* monoclinic La₃Al₁₅Si₅O₃₇ (Cc): HISS calculated band gap 7.2 eV
* monoclinic C₄H₈N₂Se₄ (C2/m): vdW-DF volume 17 Å³/atom
* langasite-type Sr₃Fe₃Si₂SbO₁₄, 120° magnetic order: r2SCAN net moment 0.0 μB/atom
* hexagonal Ba₅Ga₆ (P6̄m2): SCAN+rVV10 energy of formation -0.5 eV/atom
* trigonal BaAt₂ (P3̄m1): DD-RSH-CAM calculated smallest direct gap 4.882 eV
* tetragonal Mg₃BN₃ (P4/mmm), +1.5% biaxial strain in (100), no Poisson relaxation: HSE06 (remark: without LO-TO splitting) top optical phonon 1770 cm-1
* rhombohedral BaMgSeSO₈ (R3): DD-RSH-CAM calculated smallest direct gap 9.285 eV
* cubic FeIr₇ (Fm3̄m): SevenNet-0 (machine-learned potential) volume 14 Å³/atom